Computed values

Ti4GaC2Bi (space group P-6m2) by DFT (r2SCAN) → 3d orbital population per Ti atom (occupied states) 2.8, occupied Ti 3d band centre relative to E$_{F}$ -2.52 eV, 4s orbital population per Ga atom (occupied states) 1.3, occupied Ga 4s band centre relative to E$_{F}$ -5.88 eV, 4p orbital population per Ga atom (occupied states) 2.3, occupied Ga 4p band centre relative to E$_{F}$ -2.36 eV